Calculated properties

Within r2SCAN, In2 Ir2 Mg3 (space group R-3m, #166) is found to have an Ir-site Vzz of 8.01 ×10²¹ V/m², a quadrupole asymmetry parameter for iridium of 0.00, a magnitude of CQ(Ir) of 158 MHz and a highest Ir NQR frequency of 79.1 MHz.

Within r2SCAN + spin-orbit coupling, holes in Al1 B2 Ir5 Mg2 (space group P4/mbm, #127) (remark: The undoped crystal's own electrons and holes change the coefficient by 10 μV/K or more up to 10²¹ per cm³ at 300 K, up to 10²¹ at 600 K and up to 10²¹ at 900 K, and the second set's often at heavier doping and lower temperature too. Those values hang on the overlap, and on giving electrons and holes the same relaxation time. r2SCAN can close a real gap) is found to have a thermoelectric power (TEP) at 300 K with doping of 1e+18 per cubic centimetre of 6 uV/K, a thermoelectric power (TEP) at 300 K with doping of 1e+19 per cubic centimetre of 6 uV/K and a thermoelectric power (TEP) at 300 K with doping of 1e+21 per cubic centimetre of 5 uV/K.

K3Ac2CdO6 (space group C2/m) was studied in HSE06, where its calculated energy band gap equals 0.2 eV.

Within r2SCAN, RbZn2(BO3)Cl2 (space group R32) (at 300 K) is found to have a lattice thermal conductivity (κl) along [100] of 1.6 W/m·K, a κL along b of 1.6 W/m·K and a κL along c of 0.86 W/m·K.

Within r2SCAN + spin-orbit coupling, LaMnIn4 (space group Pmma) is found to have an orbital contribution to the Mn magnetic moment with spins oriented along the c axis of 0.029 μ_B and a Mn orbital moment for magnetization along the a axis of 0.009 μ_B.

Within r2SCAN, Ca6ON2F3 (space group C2/m) is found to have a formation energy from the elements of -2.5 eV/atom.

Au6 Ge3 Sr2 (space group P-62m, #189) was studied in r2SCAN, where its single-crystal elastic constant C44 equals 5.0 GPa.

Co1 Rh2 Ta1 (space group P4/mmm, #123) was studied in r2SCAN + spin-orbit coupling, where its magnetocrystalline anisotropy constant equals -1.86 MJ/m³ and its magneto-crystalline anisotropy energy E_MCA equals -0.64 meV per magnetic atom.

Within HSE06 + spin-orbit coupling, Nb1 Ni1 Te5 (space group Cmcm, #63) is found to have a Seebeck coefficient S (undoped, DOS scattering, 300 K) of 0 uV/K, a Seebeck coefficient S (undoped, DOS scattering, 600 K) of 5 uV/K and a Seebeck coefficient S (undoped, DOS scattering, 900 K) of 4 uV/K.

N on the Zn site (N_Zn) in N3 V1 Zn2 (space group Cmc2_1, #36) was studied in r2SCAN with HSE06 band edges, where its no-phonon line energy for electron trapping by the defect in charge state +3 equals 1.50 eV, its dFC (electron capture, initial charge state +3) equals 0.29 eV, its average vibrational quantum for electron capture by a centre of charge +3 equals 76 meV, its free-to-bound emission peak (radiative electron capture, initial q = +3) equals 1.21 eV and its emission linewidth at 300 K for electron capture by the +3 charge state equals 0.37 eV.

Co3 Fe1 (space group P4/nmm, #129) was studied in r2SCAN + spin-orbit coupling, where its orbital contribution to the Fe magnetic moment with spins oriented along the c axis equals 0.051 μ_B and its Fe orbital moment for magnetization along the a axis equals 0.051 μ_B.

A Ni substitutional on Nb (NiNb) in Nb1 O4 Sb1 (space group Pna2_1, #33) (in the growth that favours it most) was studied in r2SCAN with HSE06 band edges (remark: further charges may be stable), where its formation energy (EF = Eg/2) equals 1.89 eV.